Calculated properties

| crystal | space group | method | result |
|---|---|---|---|
| RhGa2Al6 | P-62m | r2SCAN | n(Rh 4d) per atom summed over filled states 8.5; band center ε_4d − E_F of occupied Rh states -3.60 eV; n(Ga 4s) per atom summed over filled states 1.0; band center ε_4s − E_F of occupied Ga states -6.62 eV; n(Ga 4p) per atom summed over filled states 2.4; band center ε_4p − E_F of occupied Ga states -3.66 eV |
| Sc6Ga2Al | #71 | r2SCAN | n(Al 3p) per atom summed over filled states 2.8; band center ε_3p − E_F of occupied Al states -1.89 eV |
| MgNiPdZn | #119 | r2SCAN | n(Ni 3d) per atom summed over filled states 9.1; band center ε_3d − E_F of occupied Ni states -1.45 eV; n(Pd 4d) per atom summed over filled states 9.6; band center ε_4d − E_F of occupied Pd states -3.53 eV; n(Zn 3d) per atom summed over filled states 10; band center ε_3d − E_F of occupied Zn states -7.32 eV |
| AgGa3Al4 | #44 | r2SCAN | n(Ag 4d) per atom summed over filled states 9.7; band center ε_4d − E_F of occupied Ag states -5.76 eV; n(Ga 4s) per atom summed over filled states 1.2; band center ε_4s − E_F of occupied Ga states -5.74 eV; n(Ga 4p) per atom summed over filled states 2.1; band center ε_4p − E_F of occupied Ga states -3.71 eV |